Calculated properties

Formula  Space group  Case  Functional  Remark  Result
ScS  No. 194  indium at the scandium position, 1/16 substitution  optB88-vdW  -  DOS near EF (about ±0.4 eV) 0.441 states/eV per atom
Ca3Mg2Ag  No. 123  neutral magnesium antisite on the silver site, 24-atom host supercell  r²SCAN  -  average outward movement of the atoms coordinating the defect site 0.086 Å; maximum change in position of a host atom 0.086 Å
In8PAs3Sb4  No. 25  cadmium at the indium position (site 5 of 8), 12.5% Cd substitution  r²SCAN  -  cell parameter a 4.457 Å; lattice constant b 4.461 Å; change in cell volume per atom -0.429 %
TiV2Mo  Fm-3m  (110) surface, 6.5 Å film  PBEsol  -  DOS near EF (about ±0.2 eV) 1.546 states/eV per atom
Hf3Ta2C5  No. 12  -  r²SCAN+D3(BJ)-ATM  -  DOS near EF (about ±0.4 eV) 0.244 states/eV per atom
Al5N2PAs2  No. 44  -  OFR2  -  DOS near EF (about ±0.4 eV) 0.035 states/eV per atom
chalcopyrite MgSiP2  No. 122  tungsten at the silicon position, 1/10 substitution  r²SCAN  -  ΔE_sub 2.3 eV
InCdTiCl6  P312  -  LDA  -  largest local magnetic moment (spin contribution) 0.845 μ_B
Ag2W2O7  No. 2  cobalt at the silver position (site 1 of 2), 1/8 substitution  PBEsol+U  doubtful: the moment doesn't fit the electron count, so bands are partly filled on this k-mesh  net spin magnetic moment per cell 2.977 μ_B; largest local magnetic moment (spin contribution) 2.667 μ_B
(110)-oriented Co2AlSi surface  No. 123  3.8 Å slab  SCAN+rVV10  -  theoretical band gap Eg 0.0 eV
(11-20)-oriented FrCrSe2 surface  No. 166  7.7 Å slab  PBEsol  -  total magnetic moment per atom 0.8 μB per atom
Ag3AsS4  No. 121  -  PBEsol  -  theoretical largest energy gap near the Fermi level 0.219 eV; theoretical electronic gap between occupied and empty levels 0.219 eV
CdGeP2 chalcopyrite  -  calcium at the cadmium position, 1/8 substitution  SevenNet-l3i5 (machine-learned potential)  -  ΔE_sub -1.3 eV
ZrO2  -  slab cut parallel to the (110) plane, approx. thickness 7 Å, Se instead of the outermost O  r²SCAN  -  electron affinity χ 4.7 eV
HfRh6Ga  No. 123  neutral vacancy on the rhodium sublattice (site 1 of 2), relative to the pure elements, supercell of 32 atoms  HSE06  doubtful: it includes the strain energy of another functional's geometry  formation energy 2.4 eV
SrTiPd6  No. 123  neutral vacancy on the palladium sublattice (next to 8 Pd and 4 Sr), relative to the pure elements, supercell of 32 atoms  HSE06  doubtful: it includes the strain energy of another functional's geometry  formation energy 0.8 eV